| Compound | Symmetry | Case | Method | Strain-induced change in total energy [meV per atom] | Uniaxial stress σ (positive in tension) [GPa] |
|---|---|---|---|---|---|
| InGaAl2N4 | No. 8 | +1.5% [001] uniaxial strain | DFT (PBE) | 2.064 | 3.701 |